Computed values

Task: estimate the a search for surface states (r2SCAN+rVV10) result for rhombohedral InLiSe2 (space group No. 166) (face: (1 0 4), atoms: as cut).
Answer: calculated total in-gap energy width of surface states 0.25 eV, calculated energy by which filled surface states extend into the bandgap 0.01 eV and calculated extent of unoccupied surface states into the band gap 0.24 eV

Q: What does a search for surface states (r2SCAN) give for BaSrMg4Sb4 (space group P-3m1) (face: (0 1 2), atoms: as cut)?
A: The calculated total in-gap energy width of surface states is 0.00 eV, the calculated energy by which filled surface states extend into the bandgap is 0.00 eV and the calculated extent of unoccupied surface states into the band gap is 0.00 eV.

Task: estimate the a search for surface states (r2SCAN) result for BaMg2BiSb (space group P3m1).
Answer: calculated total in-gap energy width of surface states 0.00 eV, calculated energy by which filled surface states extend into the bandgap 0.00 eV and calculated extent of unoccupied surface states into the band gap 0.00 eV

Task: estimate the a search for surface states (r2SCAN) result for HgIn2Se4 (space group I-42m).
Answer: calculated total in-gap energy width of surface states 0.09 eV, calculated energy by which filled surface states extend into the bandgap 0.09 eV and calculated extent of unoccupied surface states into the band gap 0.00 eV

Task: estimate the a search for surface states (r2SCAN) result for orthorhombic SnRbTeCl (space group No. 31).
Answer: calculated total in-gap energy width of surface states 0.01 eV, calculated energy by which filled surface states extend into the bandgap 0.01 eV and calculated extent of unoccupied surface states into the band gap 0.00 eV

Q: What does a search for surface states (r2SCAN) give for tetragonal PtRb2I4Cl2 (space group No. 139)?
A: The calculated total in-gap energy width of surface states is 0.01 eV, the calculated energy by which filled surface states extend into the bandgap is 0.00 eV and the calculated extent of unoccupied surface states into the band gap is 0.01 eV.